Simulation summary

At the HSE06 level, SiSn (space group Fmmm) ((010)-plane biaxial strain: +0.8%) shows a computed electronic band gap of 0.00 eV. At the r2SCAN level, Zn3HgSTe3 (space group P3m1) (remark: doubtful: the gap is so narrow that the bands may be crossed or inverted) shows a computed electronic band gap of 0.08 eV. At the DSH+SOC level, Zn2CdBeTe4 (space group R3m) shows a computed electronic band gap of 2.09 eV. According to r2SCAN, InLu2F7 (space group Cmmm) has a computed electronic band gap of 4.38 eV. At the HSE12s level, Al2In (space group R-3m) shows a computed electronic band gap of 0.00 eV. According to HISS+SOC, Pt2ZrSSe5 (space group P3m1) (+2.25% [0001] uniaxial strain) has a computed electronic band gap of 0.27 eV. At the PBEsol+SOC level, CsCl-type ZnSc shows a computed electronic band gap of 0.00 eV. At the r2SCAN level, NiBaSO (space group Cmcm) shows a computed electronic band gap of 0.00 eV.